DFT results

Task: estimate the DFT-LDA result for zinc blende AlN with compensating vacancies on 2.08% of the cation sites and compensating vacancies on 2.08% of the N sites (stress-free, Al47N47 cell) (remark: not checked against measurements).
Answer: energy relative to the wurtzite phase 59.7 meV per formula unit

Q: What does LDA on r2SCAN+rVV10 geometries give for the Al(111)/wz-Al0.67Sc0.33N(0001)/Al(111) heterostructure under short-circuit conditions (8 cation planes thick, ordered alloy with zigzag chains of the rarer cation, fcc Al strained to fit the film, abrupt single-domain model, with 2/3 N added for each outermost cation at its top interface, polarized toward the top interface) (remark: not checked against measurements; an electrode reconstructed)?
A: The out-of-plane electric field in the film (negative if it opposes the polarization) is 0.0 MV/cm.

Task: estimate the scalar-relativistic r2SCAN result for an isolated pair of neutral Ar and V atoms (lowest electronic state found, positive if the V end is positive).
Answer: dipole moment (0.2 Å apart) -3.02 D, dipole moment (0.25 Å apart) -1.91 D, dipole moment (0.3 Å apart) -3.14 D, dipole moment (0.35 Å apart) -2.20 D, dipole moment (0.4 Å apart) -0.24 D and dipole moment (0.45 Å apart) 3.02 D

Task: estimate the RPBE//rev-vdW-DF2 result for an adlayer of CO on Ru(10-15) (1.35 nm² cell).
Answer: mean adsorption energy per adsorbate (negative if bound) (15.5 per nm²) -0.79 eV